First-principles data

DFT (PBEsol) gives CuGaO2 (space group R3m) (uniaxial strain ε = +1.5% along [11-20]) an a of 3.233 Å, a unit-cell parameter c of 15.54 Å, a density of 5.784 g/cm3, an average nearest-neighbor distance of 1.897 Å, a d_min(Ga–first shell) of 1.846 Å and a maximum first-shell bond length around gallium of 1.964 Å. Experiment gives unstrained CuGaO2 (R-3m) a density of 6.034 g/cm³ (X-ray).